Simulation summary

## bare (0001)-oriented Ru, band of the symmetric Ru-Si stretch of SiH bonded to three Ru (one mode per cell) at the reacting site before the step SiH3* → SiH2* + H* (earlier: SiH4 dissociates at its bond to H), 1.0 nm² cell
r2SCAN+rVV10 results
remark: such values missed their lab check in r2SCAN+rVV10; other bonds also changed, which the equation doesn't show
harmonic vibrational wavenumber ν̃: 410 cm^-1